formula & symmetry & method & relative contribution of phonon coherences to the lattice thermal conductivity at 300 K (BTE, r2SCAN+U) [%] & average phonon linewidth-to-frequency ratio at 300 K from the Boltzmann transport equation with r2SCAN+U [%] \\
\hline
infinite-layer SrFeO$_{2}$ & - & Boltzmann equation in r²SCAN+U & 3.65 & 2.98 \\
Li2CoF4 & Imma & Boltzmann equation in r²SCAN+U & 12.93 & 4.84 \\